Simulation summary

compound, space group, functional, remark, ω_max(Γ) [cm^-1]
AlGa4Co5, P4/mmm, PET-OMat-S (machine-learned potential), without LO-TO splitting, 347
ZrSnO3, R-3, rVV10, without LO-TO splitting, 632
CoCu3In6, P3m1, PBEsol, without LO-TO splitting, 223
Mo2W2Ta3, P-1, EAM (force field), without LO-TO splitting, 232
GaPd2Mn, I4/mmm, PBEsol, without LO-TO splitting, 229
Ba2SbSnP, P21/m, PBEsol, doubtful: it relaxed to a cell whose proportions differ from the given one's by over 8%; without LO-TO splitting, 311
AuV8, I4/mmm, PBEsol, without LO-TO splitting, 342
Mo2W3Nb3, Immm, PBEsol, without LO-TO splitting, 273
TiTaMoIr, F-43m, PET-MAD-S 1.6 (machine-learned potential), without LO-TO splitting, 238
VTi3C2P2, P3m1, PBEsol, without LO-TO splitting, 612
Pt2RhMg3, P-3m1, PBEsol, without LO-TO splitting, 326
ZnMgSe2, Pmn21, SevenNet-0 (machine-learned potential), without LO-TO splitting, 272
AuGaBrI3, P1, r2SCAN+D3(BJ), without LO-TO splitting, 271
AlMn2Si, P4/mmm, PBEsol, without LO-TO splitting, 359
MgK2GeSe4, I-42m, PBEsol, without LO-TO splitting, 305
CoCdOS, P4/nmm, PBEsol, without LO-TO splitting, 539
AlIn2Sc5, I4/mmm, MACE-MPA-0 (machine-learned potential), doubtful: it relaxed to a cell whose proportions differ from the given one's by over 8%; without LO-TO splitting, 216
AgPt5Mg6, P2/m, PBEsol, without LO-TO splitting, 361
Rh8ZrSb2, Immm, PBEsol, without LO-TO splitting, 227
Ni5In, Cmmm, PET-OMat-S (machine-learned potential), without LO-TO splitting, 259
Y2CaTe3, P-3m1, PBEsol, without LO-TO splitting, 187
ZnZrSc4, P4/mmm, PBEsol, without LO-TO splitting, 192
LaCa4, R-3m, PBEsol, without LO-TO splitting, 154
AlZnNi4Zr2, P-3m1, PBEsol, without LO-TO splitting, 359
Ba4SnP, P4/mmm, PBEsol, without LO-TO splitting, 181
KLiTlSb, R3m, PET-OMAD-S (machine-learned potential), without LO-TO splitting, 353
Co8Ta, I4/mmm, PET-OMat-S (machine-learned potential), without LO-TO splitting, 256
Au6NiPd, I4/mmm, r2SCAN, without LO-TO splitting, 193
GaPd2La, P63/mmc, PBEsol, without LO-TO splitting, 189
Pt6Y2P, R-3m, PET-OMAD-S (machine-learned potential), without LO-TO splitting, 439
SrPb2Te3, P-3m1, PBEsol, without LO-TO splitting, 136
Zn2Zr3O, P4132, MACE-MPA-0 (machine-learned potential), without LO-TO splitting, 403